First-principles data

| formula | case | method | remark | Hf 4f7/2 binding energy shift relative to the substrate peak [eV] |
|---|---|---|---|---|
| OH-terminated m-HfO₂(001) (7.6 bridging OH nm⁻²) | surface Hf atom (bonded to 6 O, and to N of the adsorbate; 0.9 Å below the adsorbate-free surface's top heavy atom) beside the adsorbed product of the step O-H* + O-Hf(NMe2)3* → (O)2Hf(NMe2)2* + HNMe2 (earlier: Hf(NMe2)4 binds at O-H and loses NMe2 as HNMe2), adsorption density 0.95 nm⁻² | PBEsol ΔSCF on r2SCAN+rVV10 geometries | its lab check passed, but had no case like this; the product may have lower forms; less sure for a transition metal in a compound | -0.05 |